trigonal TiNi<sub>3</sub>Al<sub>2</sub>(11-20) surface (space group #164), 8.2-Å-thick slab; PBEsol; density of states within about 0.2 eV of the Fermi energy 0.585 states/eV per atom
orthorhombic AuAg(010) surface (space group #59), 12.1-Å-thick slab; revPBE; density of states within about 0.2 eV of the Fermi energy 0.317 states/eV per atom
monoclinic HfTa<sub>4</sub>C<sub>5</sub>(100) surface (space group #12), 4.6-Å-thick slab; r2SCAN; density of states within about 0.2 eV of the Fermi energy 0.489 states/eV per atom
epsilon-Fe(0001) surface, 21.1-Å-thick slab; r2SCAN (remark: doubtful); density of states within about 0.2 eV of the Fermi energy 1.290 states/eV per atom